Task: estimate the PET-MAD-S 1.6 (machine-learned potential) result for a neutral vacancy on the platinum sublattice (VPt) in BaPtSn3 in I4mm, tetragonal (pure-element reservoirs, 25-atom supercell).
Answer: formation energy 2.23 eV

Task: estimate the WC result for a substitutional cadmium impurity at the indium site (CdIn) in ordered In0.5Ga0.5S0.5Se0.5 in P2/m, monoclinic (1 out of 8) (remark: doubtful: it includes the strain energy of another functional's geometry).
Answer: substitution energy 0.83 eV